DFT results

Task: estimate the LDA result for MgH$_{2}$CdO$_{2}$Cl$_{2}$ (P3m1, trigonal) (remark: doubtful: it includes the strain energy of another functional's geometry).
Answer: formation enthalpy -1.68 eV/atom

Q: What does PBEsol give for ordered CdS$_{0.75}$Te$_{0.25}$ (Cmmm, orthorhombic)?
A: The formation enthalpy is -0.43 eV/atom.

Q: What does PBEsol give for Pb$_{3}$S$_{2}$Se (Cmcm, orthorhombic)?
A: The formation enthalpy is -0.54 eV/atom.

Task: estimate the LDA result for zinc silicon diarsenide (ZnSiAs$_{2}$) (R3m, rhombohedral) (remark: doubtful: it includes the strain energy of another functional's geometry).
Answer: formation enthalpy -0.08 eV/atom
In the lab, ZnSiAs2 (I-42d) shows a formation enthalpy of -0.241 eV/atom.

Q: What does r²SCAN+D3(BJ) give for BaSr$_{2}$BPO$_{3}$ (P6$_{3}$mc, hexagonal)?
A: The formation enthalpy is -2.59 eV/atom.

Q: What does r2SCAN give for La$_{3}$BiO$_{3}$ (C2/m, monoclinic)?
A: The formation enthalpy is -3.03 eV/atom.

Task: estimate the HSE06 result for CsLiHgSe$_{2}$ (I$\bar{4}$m2, tetragonal).
Answer: formation enthalpy -1.02 eV/atom

Q: What does vdW-DF-cx give for Ba$_{2}$GaTaO$_{6}$ (P4/mmm, tetragonal) (remark: doubtful: it includes the strain energy of another functional's geometry)?
A: The formation enthalpy is -3.02 eV/atom.

Q: What does PBEsol+SOC give for KMgAgTe$_{2}$ (I$\bar{4}$m2, tetragonal) (remark: doubtful: it includes the strain energy of another functional's geometry)?
A: The formation enthalpy is -0.72 eV/atom.

Q: What does HSE06 give for BaCuAs$_{2}$ (R$\bar{3}$m, rhombohedral)?
A: The formation enthalpy is -0.42 eV/atom.

Q: What does mBEEF give for CaZnGeS$_{4}$ (I$\bar{4}$, tetragonal)?
A: The formation enthalpy is -1.08 eV/atom.

Task: estimate the RPA@r²SCAN result for HfSe (P$\bar{6}$m2, hexagonal).
Answer: formation enthalpy -1.31 eV/atom

Task: estimate the r²SCAN+rVV10+SOC result for MgAu$_{2}$F$_{8}$ (C2/m, monoclinic).
Answer: formation enthalpy -1.93 eV/atom

Task: estimate the MACE-MPA-0 (machine-learned potential) result for MoSi2-type TaNi$_{2}$.
Answer: formation enthalpy -0.33 eV/atom

Task: estimate the r²SCAN+rVV10+SOC result for La$_{2}$YTl$_{3}$Se$_{6}$ (C2/m, monoclinic) (remark: doubtful: it includes the strain energy of another functional's geometry).
Answer: formation enthalpy -1.59 eV/atom

Task: estimate the r2SCAN result for Ba3Ti2O7 (I4/mmm).
Answer: formation enthalpy -3.33 eV/atom